| Crystal | Symmetry | System | Method | Remark | Result |
|---|---|---|---|---|---|
| BaAl2ZrO6 | P21/m | at 3 GPa | PBEsol | - | longest distance from O to its first shell of neighbours 1.869 Å; change in volume -3.716 % |
| Al2BGaInN5 | No. 160 | - | optB88-vdW | doubtful: it includes the strain energy of another functional's geometry | formation energy -0.74 eV per atom |
| 2H-AlP | - | - | PBEsol | - | volume 20.4 Å³ per atom |
| HfO6Si2 | No. 21 | under uniaxial strain of -2% in the [010] direction | MACE-MPA-0+D3(BJ) (machine-learned potential) | - | volume 16.8 Å³ per atom |
| Pb2ZrNbO6 | P4/mmm | - | r²SCAN | - | lattice constant a 5.813 Å; lattice constant c 4.114 Å; density 8.295 g/cm³; mean distance to the nearest neighbour 2.202 Å; shortest distance from O to its first shell of neighbours 2.008 Å; longest distance from O to its first shell of neighbours 2.103 Å |
| CaO2Pb | No. 187 | - | HSE06@PBE | - | calculated smallest direct gap 2.878 eV |
| NaCl-type GaP | - | - | optB88-vdW | - | density of states within about 0.2 eV of the Fermi level 0.577 states/eV per atom; mean Fermi velocity 7.975 10⁵ m/s |
| B32 GaLi | - | - | PET-OMat-S (machine-learned potential) | without LO-TO splitting | highest zone-center phonon 348 cm⁻¹ |
| Li2TaTi | No. 25 | - | SevenNet-l3i5 (machine-learned potential) | - | lowest optical phonon at the zone centre (negative if imaginary) 60.09 cm⁻¹ |
| HfNZr | No. 6 | - | PET-OMat-S (machine-learned potential) | - | volume 15.8 Å³ per atom |
| HfPtSe4 | No. 10 | - | rVV10 | without LO-TO splitting | highest zone-center phonon 209 cm⁻¹ |
| CNb2 | No. 164 | -0.5% equibiaxial strain in (0001) | PBE | - | density of states within about 0.2 eV of the Fermi level 0.471 states/eV per atom; energy relative to the unstrained cell 0.993 meV/atom; mean in-plane stress, positive in tension -2.390 GPa |